First-principles data

[GAM] RhNbSi (No. 62): density of states within about 0.4 eV of the Fermi energy = 0.434 states/eV per atom
[BEEF-vdW] Sc4CaSe5 (No. 12), Y_Sc center (site 1 of 2), 1 in 12: density of states within about 0.4 eV of the Fermi energy = 0.513 states/eV per atom
[LAK] VNb2HfN4 (No. 156), neutral N_i center, 32-atom cell: density of states within about 0.4 eV of the Fermi energy = 0.317 states/eV per atom
[DFT-PBEsol] Nb2Ba3LiO9 (No. 164): density of states within about 0.4 eV of the Fermi energy = 0.668 states/eV per atom
[DFT-HSE06] Al8Ga4PtPdLa2 (No. 139): density of states within about 0.4 eV of the Fermi energy = 0.180 states/eV per atom, largest normal-mode wavenumber at the simulation cell's Brillouin-zone center = 356.1 cm^-1, mixing energy relative to LaPdGa2Al4 and LaPtGa2Al4 in the P4/mmm structure = 1.927 meV atom⁻¹
[DFT-HSE06] Hf4RhAu (P4/mmm): density of states within about 0.4 eV of the Fermi energy = 0.421 states/eV per atom
[DFT-PBEsol] Ga5ZnO8 (No. 119), neutral H_i center, 28-atom cell: density of states within about 0.4 eV of the Fermi energy = 0.048 states/eV per atom
[DFT-HSE06] Al3Nb2Hf4C3 (No. 15), neutral Al_i center, 24-atom cell: density of states within about 0.4 eV of the Fermi energy = 0.274 states/eV per atom
[DFT-HSE06] Ti3Sb (No. 139), Pb_Sb center, 1 in 9: density of states within about 0.4 eV of the Fermi energy = 0.581 states/eV per atom, spin polarization around the Fermi energy = 14.23 %, net spin magnetisation per cell = 5.564 μB, largest local spin magnetic moment μ_spin = 1.341 μB
[BEEF-vdW] Co3Fe13 (No. 123), neutral Fe_Co center (site 1 of 3), 32-atom cell: density of states within about 0.4 eV of the Fermi energy = 0.763 states/eV per atom, spin polarization around the Fermi energy = 13.53 %, net spin magnetisation per cell = 73.67 μB, largest local spin magnetic moment μ_spin = 2.492 μB
[DFT-PBEsol] Ti3NbGe5Si3 (P2), Zn substituting for Ge (next to 4 Ge, 1 Nb, 5 Si and 4 Ti), 1 in 15: density of states within about 0.4 eV of the Fermi energy = 0.357 states/eV per atom
[DFT-PBEsol] Al4Co2Ru3Ta (No. 38), neutral V_Co center (next to 8 Al, 4 Co and 2 Ru), 40-atom cell: density of states within about 0.4 eV of the Fermi energy = 0.425 states/eV per atom, net spin magnetisation per cell = 0.000 μB, largest local spin magnetic moment μ_spin = 0.000 μB
[HSE12s] TaHf2S3Te3, P_Te center (site 2 of 3) in a sheet, 1 in 9: density of states within about 0.4 eV of the Fermi energy = 0.260 states/eV per atom
[DFT-HSE06] ZrNi4In (F-43m), Sn substituting for In, 25% Sn: density of states within about 0.4 eV of the Fermi energy = 0.592 states/eV per atom
[DFT-r2SCAN] Ta4WC2N3 (P3m1), neutral N vacancy (site 1 of 3), 40-atom cell: density of states within about 0.4 eV of the Fermi energy = 0.268 states/eV per atom
[DFT-r2SCAN] CoMoTiHf (No. 216), Ru_Co center, 1 in 8: density of states within about 0.4 eV of the Fermi energy = 0.907 states/eV per atom
[DFT-r2SCAN] Pt3NiAl4 (P4/mmm), neutral Ni vacancy, 32-atom cell: density of states within about 0.4 eV of the Fermi energy = 0.365 states/eV per atom
[DFT-HSE06] Sn4TaTi (No. 140), neutral Sn_Ti center, 24-atom cell: density of states within about 0.4 eV of the Fermi energy = 0.429 states/eV per atom
[DFT (LDA)] InTi3N (No. 12), Pb_In center, 1 in 6: density of states within about 0.4 eV of the Fermi energy = 0.709 states/eV per atom
[AM05] Al3Pd4La (No. 12): density of states within about 0.4 eV of the Fermi energy = 0.491 states/eV per atom
[DFT-PBEsol] ZnPdLaGe2 (No. 119), neutral Zn_Pd center, 25-atom cell (remark: doubtful: the average over energy may be far from the value at the Fermi level itself, and can even change the other way): density of states within about 0.4 eV of the Fermi energy = 0.271 states/eV per atom
[AM05] WTa3Zr2C6 (No. 164): density of states within about 0.4 eV of the Fermi energy = 0.315 states/eV per atom
[HISS] Zr2Co3Al (P63/mmc) (remark: doubtful: the average over energy may be far from the value at the Fermi level itself, and can even change the other way): density of states within about 0.4 eV of the Fermi energy = 0.451 states/eV per atom
[optB86b-vdW] Pt3Mg (No. 65), Cd_Mg center, 1 in 8: density of states within about 0.4 eV of the Fermi energy = 0.677 states/eV per atom